Calculated properties

[DFT-HSE06] CaSn [Cmcm, No. 63], at the r2SCAN equilibrium geometry, lattice constants ordered c < a < b: ballistic conductance per unit area across the (111) plane = 0.251 ×10¹⁵ S/m²
[DFT-PBEsol] CaPd2Si2 [I4/mmm, No. 139], after r2SCAN structural relaxation: ballistic conductance per unit area across the (001) plane = 0.613 ×10¹⁵ S/m², ballistic conductance per unit area across the (100) plane = 0.682 ×10¹⁵ S/m², ballistic conductance per unit area across the (110) plane = 0.668 ×10¹⁵ S/m², ballistic conductance per unit area across the (101) plane = 0.684 ×10¹⁵ S/m², ballistic conductance per unit area across the (111) plane = 0.681 ×10¹⁵ S/m²
[DFT-PBEsol] CrB-type scandium monosilicide [Cmcm, No. 63] (remark: not checked against measurements): ballistic conductance per unit area across the (001) plane = 0.841 ×10¹⁵ S/m², ballistic conductance per unit area across the (100) plane = 0.261 ×10¹⁵ S/m², ballistic conductance per unit area across the (010) plane = 0.335 ×10¹⁵ S/m², ballistic conductance per unit area across the (110) plane = 0.281 ×10¹⁵ S/m², ballistic conductance per unit area across the (101) plane = 0.644 ×10¹⁵ S/m², ballistic conductance per unit area across the (011) plane = 0.793 ×10¹⁵ S/m²
[DFT-HSE06] marcasite-type cobalt diantimonide, at the r2SCAN equilibrium geometry, lattice constants ordered c < a < b: ballistic conductance per unit area across the (111) plane = 0.384 ×10¹⁵ S/m²
[DFT-HSE06] NiAs-type palladium antimonide, after r2SCAN structural relaxation: ballistic conductance per unit area across the (0001) plane = 0.770 ×10¹⁵ S/m², ballistic conductance per unit area across the (10-10) plane = 0.724 ×10¹⁵ S/m², ballistic conductance per unit area across the (11-20) plane = 0.751 ×10¹⁵ S/m², ballistic conductance per unit area across the (10-11) plane = 0.731 ×10¹⁵ S/m²
[DFT-r2SCAN] ZrCo6Ge6 [P6/mmm], r2SCAN structure: ballistic conductance per unit area across the (0001) plane = 0.756 ×10¹⁵ S/m², ballistic conductance per unit area across the (10-10) plane = 0.309 ×10¹⁵ S/m², ballistic conductance per unit area across the (11-20) plane = 0.314 ×10¹⁵ S/m², ballistic conductance per unit area across the (10-11) plane = 0.460 ×10¹⁵ S/m²
[DFT-HSE06] LiNi2P2 [I4/mmm, No. 139], after r2SCAN structural relaxation: ballistic conductance per unit area across the (001) plane = 0.606 ×10¹⁵ S/m², ballistic conductance per unit area across the (100) plane = 0.694 ×10¹⁵ S/m², ballistic conductance per unit area across the (110) plane = 0.676 ×10¹⁵ S/m², ballistic conductance per unit area across the (101) plane = 0.680 ×10¹⁵ S/m², ballistic conductance per unit area across the (111) plane = 0.670 ×10¹⁵ S/m²
[DFT-r2SCAN] Li2CuSn2 [I41/amd, No. 141], after r2SCAN structural relaxation: ballistic conductance per unit area across the (001) plane = 0.389 ×10¹⁵ S/m², ballistic conductance per unit area across the (100) plane = 0.455 ×10¹⁵ S/m², ballistic conductance per unit area across the (110) plane = 0.459 ×10¹⁵ S/m², ballistic conductance per unit area across the (101) plane = 0.456 ×10¹⁵ S/m², ballistic conductance per unit area across the (111) plane = 0.459 ×10¹⁵ S/m²
[DFT-PBEsol] YPd2Sn [Fm-3m], r2SCAN structure (remark: the lattice has imaginary phonons at 295 K in one or more functionals): ballistic conductance per unit area across the (001) plane = 0.512 ×10¹⁵ S/m², ballistic conductance per unit area across the (110) plane = 0.533 ×10¹⁵ S/m², ballistic conductance per unit area across the (111) plane = 0.545 ×10¹⁵ S/m²
[r2SCAN+SOC] Lu2Ir3Si5 [Ibam], r2SCAN structure, axes c < a < b: ballistic conductance per unit area across the (001) plane = 0.207 ×10¹⁵ S/m², ballistic conductance per unit area across the (100) plane = 0.200 ×10¹⁵ S/m², ballistic conductance per unit area across the (010) plane = 0.208 ×10¹⁵ S/m², ballistic conductance per unit area across the (110) plane = 0.214 ×10¹⁵ S/m², ballistic conductance per unit area across the (101) plane = 0.208 ×10¹⁵ S/m², ballistic conductance per unit area across the (011) plane = 0.209 ×10¹⁵ S/m²
[LAK] HfPdSi [Pnma, No. 62], relaxed using the r2SCAN functional, b the shortest axis and c the longest (remark: its Fermi surface is small, so slight doping could change this greatly): ballistic conductance per unit area across the (001) plane = 0.0366 ×10¹⁵ S/m², ballistic conductance per unit area across the (100) plane = 0.0413 ×10¹⁵ S/m², ballistic conductance per unit area across the (010) plane = 0.0529 ×10¹⁵ S/m², ballistic conductance per unit area across the (110) plane = 0.0516 ×10¹⁵ S/m², ballistic conductance per unit area across the (101) plane = 0.0388 ×10¹⁵ S/m², ballistic conductance per unit area across the (011) plane = 0.0501 ×10¹⁵ S/m²
[LAK] YPd2Si2 [I4/mmm, No. 139], after r2SCAN structural relaxation: ballistic conductance per unit area across the (001) plane = 0.822 ×10¹⁵ S/m², ballistic conductance per unit area across the (100) plane = 0.560 ×10¹⁵ S/m², ballistic conductance per unit area across the (110) plane = 0.543 ×10¹⁵ S/m², ballistic conductance per unit area across the (101) plane = 0.623 ×10¹⁵ S/m², ballistic conductance per unit area across the (111) plane = 0.569 ×10¹⁵ S/m²
[DFT-HSE06] CaCu2P2 [I4/mmm, No. 139], after r2SCAN structural relaxation: ballistic conductance per unit area across the (001) plane = 0.150 ×10¹⁵ S/m², ballistic conductance per unit area across the (100) plane = 0.146 ×10¹⁵ S/m², ballistic conductance per unit area across the (110) plane = 0.154 ×10¹⁵ S/m², ballistic conductance per unit area across the (101) plane = 0.151 ×10¹⁵ S/m², ballistic conductance per unit area across the (111) plane = 0.155 ×10¹⁵ S/m²
[DFT-HSE06] Pt2Ga3 [P-3m1], r2SCAN structure: ballistic conductance per unit area across the (0001) plane = 0.338 ×10¹⁵ S/m², ballistic conductance per unit area across the (10-10) plane = 0.507 ×10¹⁵ S/m², ballistic conductance per unit area across the (11-20) plane = 0.496 ×10¹⁵ S/m², ballistic conductance per unit area across the (10-11) plane = 0.471 ×10¹⁵ S/m²
[DFT-HSE06] SrNiGe [Pnma, No. 62], relaxed using the r2SCAN functional, b the shortest axis and c the longest: ballistic conductance per unit area across the (001) plane = 0.241 ×10¹⁵ S/m², ballistic conductance per unit area across the (100) plane = 0.166 ×10¹⁵ S/m², ballistic conductance per unit area across the (010) plane = 0.235 ×10¹⁵ S/m², ballistic conductance per unit area across the (110) plane = 0.230 ×10¹⁵ S/m², ballistic conductance per unit area across the (101) plane = 0.171 ×10¹⁵ S/m², ballistic conductance per unit area across the (011) plane = 0.256 ×10¹⁵ S/m²
[DFT-r2SCAN] IrCuAl2 [Cmme, No. 67], crystal structure from r2SCAN, cell edges a, c, b in order of increasing length: ballistic conductance per unit area across the (001) plane = 0.0614 ×10¹⁵ S/m², ballistic conductance per unit area across the (100) plane = 0.111 ×10¹⁵ S/m², ballistic conductance per unit area across the (010) plane = 0.0984 ×10¹⁵ S/m², ballistic conductance per unit area across the (110) plane = 0.115 ×10¹⁵ S/m², ballistic conductance per unit area across the (101) plane = 0.104 ×10¹⁵ S/m², ballistic conductance per unit area across the (011) plane = 0.0778 ×10¹⁵ S/m²